First-principles data

When the clean Au(100) surface after uptake of 11.9 I atoms/nm² (1.34 nm² cell) is calculated with r²SCAN+rVV10 (remark: a lower structure may exist; a rebuilt layer, which a real surface needn't reach; from a provisional projection), the mean ICOHP of the intact Au–Au back bonds before modification, for surface Au bonded to 2 I of the added atoms is -0.69 eV and the mean ICOHP of remaining gold–gold back bonds after the modification at surface Au attached to 2 added I is -0.68 eV.